[r²SCAN] Ru (P63/mmc), defect pair of copper and off-center fluorine, each replacing one ruthenium atom,, 96-site supercell, 2.23 Å apart, on lattice sites 2.65 Å apart, sharing 2 host neighbours, F beside 2 Ru (remark: this method missed its lab check on indium's pairs in Cu and Ag; may include binding to the vacancy beside F): binding energy (positive if they attract) = 0.511 eV